Calculations on a neutral vanadium-on-P antisite in a sheet of VPO5 (cell size N_atoms = 28) with HSE yield a thickness d from the bottommost to the topmost atom of 2.097 angstrom, a mean outward NN displacement Δr around the defect of 0.155 angstrom and a displacement d_max of the most displaced host atom of 0.158 angstrom. With PET-OMAD-S (machine-learned potential), we obtain for Au3RuLa4 (space group Pmm2, No. 25) (remark: doubtful: it relaxed to a cell whose proportions differ from the given one's by over 8%) an elastic Debye temperature θD of 134.9 K. With HSE, we obtain for W2Mo8AlNi (space group P-1) an electronic density of states near the Fermi level (within about 0.4 eV) of 0.565 states/eV per atom. With GGA-PBEsol, we obtain for Pd3Co3Fe2 (space group P-1, No. 2) a net spin moment of 1.47 μB per atom. With GGA-PBEsol, we obtain for a MoVN2(11-20) slab (space group P-6m2, No. 187) (d_slab = 4.2 Å) an E_vac − EF of 4.05 eV. Calculations on Cu6Co (space group R-3m, No. 166) with GGA-PBEsol (remark: without LO-TO splitting) yield a maximum zone-center phonon frequency (no LO-TO splitting) of 274 cm⁻¹. Calculations on Cr substituting for Au in AuIn2 (space group Fm-3m) (1 in 8) with MS1 (remark: doubtful: it includes the strain energy of another functional's geometry) yield a substitutional energy of 1.87 eV. With BEEF-vdW, we obtain for the point defect Ca_{Sr} (12-fold site) in Sr3Ba11 (space group C2/m, No. 12) (1 out of 6) an electronic density of states near the Fermi level (within about 0.4 eV) of 1.814 states/eV per atom. With r²SCAN, we obtain for the point defect Ag_{Cr}^0 in Cr2NiAg2Se6 (space group C2/m, No. 12) (33-atom supercell, elemental reference states) an E_form of 2.44 eV. With HSE12s, we obtain for an ordered Cd0.5Hg0.5S(11-20) slab (space group P3m1, No. 156) (d_slab = 6.2 Å) an electron affinity of 3.91 eV. Calculations on a CuNi3(11-20) slab (space group R-3m, No. 166) (d_slab = 7.4 Å) with r²SCAN yield an electronic density of states near the Fermi level (within about 0.2 eV) of 0.894 states/eV per atom, a spin polarization ratio near the Fermi energy of -66.60 % and a maximum atom-resolved spin moment of 0.866 Bohr magnetons. Calculations on the point defect Cu_{Ge}^0 (site 1 of 3) in AlCu3Ca2Ge4 (space group P-4m2, No. 115) (cell size N_atoms = 30) with GGA-PBEsol yield an electronic density of states near the Fermi level (within about 0.4 eV) of 0.278 states/eV per atom. With r²SCAN, we obtain for a neutral Mn vacancy in TiMnO4 (space group P2/c) (24-atom cell, from the pure elements) (remark: not the ground state) an E_form of 10.98 eV. Calculations on a neutral O interstitial in Nb3Ru5B2 (space group P4/mbm) (40-atom cell) with BEEF-vdW yield an electronic density of states near the Fermi level (within about 0.4 eV) of 0.351 states/eV per atom. Calculations on a ZnCd2SeTe2(100) slab (space group Cmc21, No. 36) (d_slab = 13.2 Å) with GGA-PBEsol yield an electron affinity of 3.99 eV. Calculations on Sn substituting for Ge in Sr2GeO4 (space group P21/c) (1 in 4) with MACE-MPA-0 (machine-learned potential) yield a substitutional energy of 1.63 eV. With rVV10, we obtain for a sheet of PtSe4 (space group P21/c, No. 14) (1 monolayer) a cleavage energy of 0.47 J/m2. With r²SCAN, we obtain for an Al3Sc2Ge2(100) slab (space group C2/m, No. 12) (d_slab = 14.4 Å) a mean nearest-neighbor separation of 2.661 angstrom, a slab thickness between the outermost nuclei of 13.06 angstrom and a shortest interatomic distance of 2.464 angstrom. Calculations on a RhIrTi4(101) slab (space group P4/mmm, No. 123) (d_slab = 11.6 Å) with HSEsol+SOC yield an E_vac − EF of 3.39 eV. Calculations on the (010) surface of SnGeSi (space group Imma) (8.4 Å film, hydrogen-capped) with GAM yield a theoretical band-gap energy of 0.49 eV. Calculations on GaAlNiY (space group Cmc21, No. 36) with r2SCAN+rVV10 yield a cell volume per atom of 17.3 Å^3/atom. Calculations on an Y3GeC(100) slab (space group Cmcm, No. 63) (d_slab = 5.5 Å) with PET-MAD-S 1.6 (machine-learned potential) (remark: doubtful: the cells may differ in a second way, such as a distortion that only some of them made, so their differences needn't come from the stated change) yield a surface energy σ of 1.36 J/m2. With HSE, we obtain for a PdPtCo2(110) slab (space group P4/mmm, No. 123) (d_slab = 3.7 Å) (remark: doubtful: the cells may be in different spin or electronic states, so their differences needn't come from the stated change) an electronic density of states near the Fermi level (within about 0.2 eV) of 0.226 states/eV per atom, a spin polarization ratio near the Fermi energy of -17.81 % and a maximum atom-resolved spin moment of 2.561 Bohr magnetons. With r²SCAN, we obtain for the (100) surface of TiRh5 (space group Cmmm) (5.7 Å film) a surface energy σ of 2.70 J/m2. Calculations on Ba3SrPBr5 (space group Imm2) with optB88-vdW yield an effective mass of electrons of 0.48 m0. With HISS, we obtain for the point defect Bi_{As} in La4Ge2As (space group I-42d, No. 122) (1 out of 4) an electronic density of states near the Fermi level (within about 0.4 eV) of 0.626 states/eV per atom. With HSE, we obtain for the point defect Zn_{Ga} (site 5 of 8) in ordered GaP0.25As0.625Sb0.125 (space group Pm, No. 6) (1 out of 16) a theoretical maximum bandgap in the neighbourhood of the Fermi energy of 0.722 eV and a theoretical energy gap between occupied and unoccupied states of 0.000 eV. With optPBE-vdW, we obtain for a neutral As vacancy in Yb4Rh7As6 (space group Im-3m) (34-atom cell, from the pure elements) (remark: doubtful: it includes the strain energy of another functional's geometry) an E_form of 2.14 eV. With HSE, we obtain for an AuCuCs2I6(100) slab (space group I4/mmm, No. 139) (d_slab = 8.1 Å) a mean nearest-neighbor separation of 2.863 angstrom, a slab thickness between the outermost nuclei of 7.681 angstrom and a shortest interatomic distance of 2.433 angstrom. Calculations on La8As3PSe4 (space group R-3m, No. 166) with HSE yield an electronic density of states near the Fermi level (within about 0.4 eV) of 0.341 states/eV per atom. Calculations on a RaFAt(101) slab (space group P4/nmm, No. 129) (d_slab = 8.3 Å) with HSE yield an ionization energy of 4.61 eV. With r²SCAN, we obtain for Zn2RhIr2Y3Mg (space group Amm2, No. 38) an a of 3.932 angstrom, a b of 12.41 angstrom and a cell length c of 7.128 angstrom.